First-principles data

the reaction Nb(N(CH3)2)2* → Nb(CH3NCH2)(N(CH3)2)* + H* on Si-terminated NbSi2(10-12) | harmonic transition-state theory on rev-vdW-DF2 (remark: this method missed its lab check on barriers) | lg(k_fwd/s⁻¹) at 200 °C 3.2 | lg(k_fwd/s⁻¹) at 300 °C 5.1 | lg(k_fwd/s⁻¹) at 400 °C 6.4 | log₁₀(k_−1/s⁻¹), reverse step, per site with θ = 1 for each reacting adsorbate, T = 300 °C 3.3
amorphous gallium zinc oxide with an atomic Ga:Zn ratio of 1:2, O vacancy holding one H (charge 0; as H on metal; the missing O was bonded to 2 Ga and 2 Zn; nearest metals Ga at 1.8 Å, Zn at 2.6 Å, Zn at 2.8 Å, Zn at 3.3 Å and Ga at 3.4 Å) | HSE (remark: not checked against measurements; a learned potential made the glass) | energy with respect to the mean of the two adjacent charge states (positive means this state is never stable) 1.07 eV
Al3Ti intermetallic in I4/mmm, free-standing [001] nanowire (d = 0.61 nm), D022 structure, 16 atoms per repeat, as Al12Ti4 | r²SCAN (remark: partly reconstructed from the ideal cut; magnetic here, unlike the bulk, perhaps spuriously) | mean change in bond length after relaxation, relative to the as-cut structure 4.7 % | maximum transverse internuclear separation d_max in the wire 5.2 Å
isolated neutral Sc–Br atom pair, lowest-energy state found, zero impact parameter, as a function of c.m. collision energy | scalar-relativistic r2SCAN (remark: not checked against measurements) | distance of closest approach at 1000 eV 0.543 Å | distance of closest approach at 3000 eV 0.3766 Å
bare Cu(111) slab, RuO4 adsorbed on a full inhibitor layer of pyridine (bound by pyridine → C5H4N* + ½ H2; 4.7 per nm²), less one molecule per cell,, in-plane cell area 1.48 nm² | transition-state theory on optB88-vdW//r2SCAN+rVV10 (remark: not checked against measurements; with estimated vibrations) | Arrhenius activation energy of molecular desorption at 250 °C 2.89 eV | base-10 logarithm of the rate constant for desorption of the intact molecule in s⁻¹ at 150 °C -17.4 | base-10 logarithm of the rate constant for desorption of the intact molecule in s⁻¹ at 250 °C -10.8 | base-10 logarithm of the rate constant for desorption of the intact molecule in s⁻¹ at 350 °C -6.4
fourth intermediate in the aqueous cleavage of the Si-O bond of SiF3-OSi(NH2)3 (a cluster model of silicon oxynitride) by OH⁻, 3 further explicit waters, etchant at 1 mol/L, associative path; at this point: adduct | ωB97M-V/SMD//B3LYP-D4 | Wiberg index of the scissile Si–O bond to the leaving group 0.52 | IAO atomic charge at the Si centre 1.91 e | charge of the departing O atom in the intrinsic atomic orbital basis -1.03 e
adlayer of Cp on Ni-terminated δ-Ni2Si(100) (axes b < a < c), slab cell with a surface area of 1.05 nm² | rev-vdW-DF2 (remark: not checked against measurements; at best metastable in rev-vdW-DF2; a forced packing, past saturation) | average formation energy per adsorbed species at 4.8 per square nanometre, relative to CH4 and H2 in the gas phase 5.81 eV
surface step Ru(OH)* + H* → Ru* + H2O* on a Ru(10-11) surface | harmonic transition-state theory on r2SCAN+rVV10//rev-vdW-DF2 (remark: the same calculation in rev-vdW-DF2 missed its lab check on barriers; the saddle is only one stage's, and another may be higher; DFT didn't follow the whole path) | log10 of the forward rate constant in s⁻¹ at 200 °C, per site at unit coverages -3.6 | log10 of the forward rate constant in s⁻¹ at 300 °C, per site at unit coverages -0.8 | log10 of the forward rate constant in s⁻¹ at 400 °C, per site at unit coverages 1.2 | log₁₀(k_−1/s⁻¹), reverse step, per site with θ = 1 for each reacting adsorbate, T = 300 °C 9.7
gas-phase reaction CH3NCNCH3 → CH3NC + CH3N | r2SCAN-D4//PBE0-D3(BJ) (remark: not checked against measurements) | ΔH_298K of reaction 333.5 kJ mol⁻¹
molybdenum platinum silicide (MoPt2Si3) in Pmc21, r2SCAN-optimized geometry with lattice parameters a < c < b | r2SCAN + SOC | ballistic conductance per unit area across the (111) plane 0.334 ×10¹⁵ S/m²
Si4O5N2 with an amorphous structure, reaction Si-N + H2O → Si-OH + H-N of one molecule with one Si-N bond, lowest value found among bonds of this type | r2SCAN+rVV10 (remark: this method missed its lab check on reaction energies; a learned potential made the glass) | E(product) − E(empty glass) − E(free molecule) -2.56 eV
hydroxylated monoclinic ZrO2(-111), with 4.5 bridging OH per nm², C atom (in C7H12HfNO; bonded to H, 2 C and Hf; one of 5 alike) of the adsorbed product of the step O-Hf(C5H5)(NMe2)2* + H2O → O-Hf(C5H5)(NMe2)(OH)* + HNMe2 (earlier: HfCp(NMe2)3 binds at O-H and loses NMe2 as HNMe2), coverage 0.75 per nm² | r2SCAN ΔSCF on r2SCAN+rVV10 geometries (remark: its lab check passed, but had no case like this; the product may have lower forms) | EB(C 1s) (adsorbate-free surface E_vac = 0, calibrated to one experimental line) 289.53 eV
W(110) with 0.9 Cl per nm² on its terrace, etch step *WO2 + *Cl → WO2Cl(g) (the W is an adatom, and takes Cl from the terrace), 1.13 nm² cell | rev-vdW-DF2//r2SCAN+rVV10 (remark: not checked against measurements; the open-shell product is less sure) | energy of reaction with the products at infinite separation 5.83 eV | ΔE_des of the gaseous product 5.15 eV | product desorption energy, starting from its lowest-energy adsorption mode found 5.21 eV
transition state of the gas-phase reaction Hf(MeCp)2(CH3)2 + HOSiH2OSiH2OH → Hf(OSiH2OSiH2OH)(MeCp)(CH3)2 + MeCpH, singlet path; second reactant: a molecular model of a pair of neighbouring silanols; surface modeled: silica; MeCpH: 1-methylcyclopentadiene | ωB97X-D3(BJ) (remark: another of the model's groups binds in the highest saddle, which may lie too low) | imaginary frequency ν‡ (absolute value) 1101 1/cm | additional inter-reactant Hf–O bond distance 2.35 Å | Mayer bond index of the additional Hf–O bond joining the two reactants 0.36 | additional inter-reactant C–H bond distance 1.93 Å | Mayer bond index of the additional C–H bond joining the two reactants 0.13 | sum of Hirshfeld atomic charges Σq over the fragment from reactant 1 -0.03 e
corundum (Al2O3), Li_Al, charge state -2, free-carrier scattering neglected, defect concentration 1 × 10²⁰ cm⁻³, directionally averaged | PBEsol (partly with r2SCAN force constants) + T-matrix and Boltzmann transport (remark: the same calculation in r2SCAN missed its lab check on dopants that give free carriers) | κ_lat at 300 K with the defects modeled as pure mass disorder 35.4 W/m-K
(100) HfF4 surface, reaction Hf* + F* + SiCl4(g) → HfCl* + SiFCl3(g) at a top Hf atom (originally bonded to 6 F), 1.52 nm² slab cell | RPBE//r2SCAN+rVV10 (remark: not checked against measurements) | reaction energy of the ligand's uptake -0.11 eV
MgO in Fm-3m, As on O's site, charge +1, 2 unpaired electrons, no free-carrier scattering, 1e20 defects/cm³ | HSE06 (partly with r2SCAN force constants) + T-matrix and Boltzmann transport (remark: the same calculation in r2SCAN missed its lab check on dopants that give free carriers; the defect's scattering is probably a little low; leaves out scattering by the defect's spin or reorientation) | drop in κ_lat at T = 300 K 37 % | extra thermal resistivity at T = 300 K 11 m K/kW
an extra B atom in amorphous W2N, relaxed from the largest voids, mean over sites | PBEsol on r2SCAN geometries (remark: the same calculation in r2SCAN missed its lab check; a learned potential made the glass; the glass settled further at some sites; other atoms move most in some hops; some hops don't start from their lowest state; a lower path may be missing; single hops understate the barrier to diffusion) | lowest hopping barrier (single jump) 1.07 eV | E_sol(TS) of the lowest-barrier hop, ref. bulk B 1.19 eV
dried a-SiO2 with strained, exposed Si sites and 1.4 free OH/nm², reaction O-H* + Ru(tmm)(CO)3 → O-Ru(CO)3(tmm·H)* (Ru(tmm)(CO)3 = tricarbonyl(trimethylenemethane)ruthenium), 1.45 nm² slab cell, gas phase at 10 Pa | transition-state theory on HSE06-D3(BJ)//r2SCAN+rVV10 (remark: r2SCAN+rVV10 missed its lab check on sticking probabilities; a lower path may exist; one patch of a glass that a learned potential made; the saddle covers only part of the step; the saddle may be that of another motion; the slab has a lower form) | Arrhenius activation energy of the surface reaction starting from the adsorbed state at 250 °C 0.91 eV | log k (base 10, k in s⁻¹) for the surface reaction from the adsorbed state at 250 °C 3.9 | log10 of the back-reaction rate constant in s⁻¹ at 250 °C 3.4 | log10 of the forward rate per site in s⁻¹ at 250 °C, ignoring the reverse reaction -3.3
the aqueous cleavage of the Si-O bond of Si(CH3)(OH)2-OSiH3 (a cluster model of a low-k organosilicate) by two HF, 3 further explicit waters, etchant at 1 mol/L, its parts already together, associative path | ωB97M-V/C-PCM//B3LYP-D4 (remark: this method missed its lab check; the change with temperature is unreliable) | decadic logarithm of the Eyring–Polanyi rate per bond in s⁻¹ at 80 °C with the pre-formed etchant complex at 1 mol dm⁻³ -0.2
Hf-for-Zr substitution at the (110)-plane 180° ferroelectric domain wall in o-phase (Pca2_1) Hf0.5Zr0.5O2, with the tetragonal pattern reversed and the polar layers in register, cations ordered in planes that alternate along c, charge 0, defect at (0.5, 0, 0.5) of the non-polar parent's cell, one defect per 74 Å² of wall | r2SCAN on r2SCAN+rVV10 geometries (remark: not checked against measurements) | defect–domain-wall binding energy (positive = attractive) 0.007 eV | unsigned energy difference of the defect between the two domains 0.000 eV
adsorbed NO layer on the Si-terminated (210) surface of HfSi (lattice constants b < c < a), slab cell with a surface area of 1.07 nm² | RPBE//rev-vdW-DF2 (remark: not checked against measurements; the surface itself rearranges; at best metastable in rev-vdW-DF2) | ΔE_ads per adsorbate (mean, 9.4 nm^-2, negative = exothermic) -1.52 eV | ΔE_ads per adsorbate (mean, 10.3 nm^-2, negative = exothermic) -1.43 eV
amorphous In-Ga-Zn oxide (In:Ga:Zn = 3:1:1), O atom (bonded to 3 In at 2.06 to 2.08 Å), defect-free, quenched sample 4 | r²SCAN (remark: such values missed their lab check; a learned potential made the glass) | ¹⁷O quadrupolar coupling constant C_Q 5.33 MHz | quadrupole asymmetry parameter η 0.52
gas-phase negative ion formation via e⁻ + HfClBr → HfBr + Cl⁻ | CCSD(T)//ωB97X-D3(BJ) (remark: not checked against measurements) | 0 K thermochemical threshold energy 1.67 eV
otherwise H-covered Si(001)-2×1, band of the umbrella of SiH3 bonded to Ge (one mode per cell) at the reacting site after the step SiH3Cl(g) → SiH3* + Cl* (at the two atoms of one dimer (bare Ge and bare Ge)), 2.4 nm² cell | rev-vdW-DF2 (remark: the product may have lower forms) | ω_harm 820 1/cm
gaseous Se(NH2), name: amidoselenium | ωB97M-V//ωB97X-D3(BJ) (remark: not checked against measurements; spin-contaminated) | vertical ionization energy 8.64 eV | adiabatic IE 8.53 eV
reaction GaCl2(OH2)⁺(g) → GaCl2⁺(g) + H2O(g) | ωB97M-V//ωB97X-D3(BJ) (remark: not checked against measurements) | energy of dissociation at 0 K 1.75 eV
the gas-phase ligand exchange Ir(Me-amd)(CO)2 + BH3 → IrH(CO)2 + BH2N(C(CH3)(NCH3))(CH3), Me-amd: N,N'-dimethylacetamidinate | PBE0-D3(BJ)//ωB97X-D3(BJ) (remark: not checked against measurements) | 298 K reaction enthalpy 19.6 kJ mol⁻¹
bare Co(0001), MoCl5 adsorbed on a full inhibitor layer of (dimethylamino)trimethylsilane (bound by SiMe3(NMe2) → SiC5H14N* + ½ H2; 2.0 per nm²), less one molecule per cell,, 1.47 nm² cell | rev-vdW-DF2//r2SCAN+rVV10 (remark: not checked against measurements) | non-dissociative adsorption energy (negative if bound) -4.61 eV
Ca-doped, O-deficient tetragonal Hf0.5Zr0.5O2 (P42/nmc) with Ca on 3.12% of cation sites and compensating vacancies on 1.56% of O sites, in-plane cell vectors of the polar phase's (001) plane scaled by -3% biaxial strain, own orientation of lowest energy, one special quasi-random Zr16Hf15CaO63 cell | HSE06 on r2SCAN+rVV10 geometries (remark: the same calculation in r2SCAN+rVV10 missed its lab check) | total energy difference with respect to the Pca2_1 ferroelectric film 1.6 meV per formula unit
the aqueous conversion of [Sn(HO2)(OH)4(H2O)]⁻ (octahedral, singlet, ligand bound by 1 O, protonated at O) to [Sn(H2O2)(OH)5]⁻ (octahedral, singlet, ligand bound by 1 OH, protonated at O and coordinated O), balanced by liquid water; ligand, in any protonation state: peroxide | r2SCAN-D4/SMD//B3LYP-D4 with no outer waters (remark: not checked against measurements) | standard ΔG at 25 °C 10.4 kJ mol⁻¹
SiH3 on Ni/Si-terminated NiSi(111) with preadsorbed Cp (1.9 nm⁻²), slab cell with a surface area of 1.54 nm² | rev-vdW-DF2 (remark: this method missed its lab check on clean surfaces; the clean surface's cell may differ in width) | shift in adsorption energy vs. the clean surface (positive if weaker) -0.02 eV